crystal; space group; case; functional; remark; result
wurtzite aluminum nitride; P63mc, No. 186; titanium at an interstitial site; HSE06 hybrid DFT; -; "distance from the Ti atom to its nearest neighbour, N (charge +4) 1.80 Å; distance from the Ti atom to its nearest neighbour, N (charge +3) 1.84 Å; distance from the Ti atom to its nearest neighbour, N (charge +2) 2.01 Å; distance from the Ti atom to its nearest neighbour, N (charge +1) 2.12 Å; distance from the Ti atom to its nearest neighbour, N (charge 0) 2.14 Å"
wurtzite indium nitride; P63mc, No. 186; titanium at an interstitial site; DD-RSH-CAM; -; distance from the Ti atom to its nearest neighbour, N (charge +4) 1.88 Å
ordered In0.125Al0.875N; Cm, No. 8; titanium at an interstitial site, an ordered alloy; HSE06 hybrid DFT; -; "distance from the Ti atom to its nearest neighbour, N (charge +4) 1.83 Å; distance from the Ti atom to its nearest neighbour, N (charge +3) 1.87 Å; distance from the Ti atom to its nearest neighbour, N (charge +2) 2.05 Å; distance from the Ti atom to its nearest neighbour, N (charge +1) 2.19 Å"
Al3YN4; Cm, No. 8; titanium replacing yttrium, an ordered alloy; r2SCAN meta-GGA; -; "distance from the Ti atom to its nearest neighbour, N (charge 0) 1.95 Å; displacement of the Ti atom from the lattice site (charge 0) 0.01 Å"
orthorhombic tantalum(V) nitride; -; titanium replacing tantalum, on the 4c site with 6 N neighbours at a mean 2.08 Å; r2SCAN meta-GGA; -; "distance from the Ti atom to its nearest neighbour, N (charge +3) 2.00 Å; displacement of the Ti atom from the lattice site (charge +3) 0.19 Å"
ordered Ga0.125Al0.875N; Cm, No. 8; titanium at an interstitial site, an ordered alloy; r2SCAN meta-GGA; this charge state isn't settled; distance from the Ti atom to its nearest neighbour, N (charge +1) 2.09 Å
wurtzite GaN; P63mc; Ti on Ga's site; DD-RSH-CAM; -; "distance from the Ti atom to its nearest neighbour, N (charge +1) 1.90 Å; displacement of the Ti atom from the lattice site (charge +1) 0.02 Å; distance from the Ti atom to its nearest neighbour, N (charge 0) 1.97 Å; displacement of the Ti atom from the lattice site (charge 0) 0.06 Å"